Computed values

AgCuZnSiS₄ [Pc, #7], random mixed crystal by r2SCAN meta-GGA → cell volume per atom 19.3 Å³ per atom
Y0.25Pr0.75VO3 [Pnma], random alloy by r²SCAN+U → cell volume per atom 11.9 Å³ per atom
CoₓMg₁₋ₓCrO₄ (x = 0.75) [Cmcm, #63], random mixed crystal by r²SCAN+U → cell volume per atom 11.9 Å³ per atom
Nb₄GaC₃ [P6₃/mmc, #194] by r2SCAN meta-GGA → cell volume per atom 12.9 Å³ per atom
Cu₁₋ₓRhₓ (x = 0.746) [Fm-3m, #225], random mixed crystal by r2SCAN meta-GGA → cell volume per atom 13.3 Å³ per atom
HfₓCr₁₋ₓN (x = 0.5) [Fm-3m, #225], random mixed crystal by r2SCAN meta-GGA → cell volume per atom 10.5 Å³ per atom
GaBi [P4/nmm, #129] by r²SCAN+rVV10 → cell volume per atom 26.1 Å³ per atom
Sn2SeS [R3m] by r²SCAN+rVV10 → cell volume per atom 27.9 Å³ per atom
GaₓMo₁₋ₓAs (x = 0.867) [F-43m, #216], random mixed crystal by r2SCAN meta-GGA → cell volume per atom 23.1 Å³ per atom
InP₁₋ₓAsₓ (x = 0.244) [F-43m, #216], random mixed crystal by r²SCAN+rVV10 → cell volume per atom 26.1 Å³ per atom
PbₓMn₁₋ₓSe (x = 0.25) [Fm-3m, #225], random mixed crystal by r²SCAN+rVV10 → cell volume per atom 22.1 Å³ per atom
Th3P4-type Ce₃S₄ by r2SCAN meta-GGA → cell volume per atom 23.4 Å³ per atom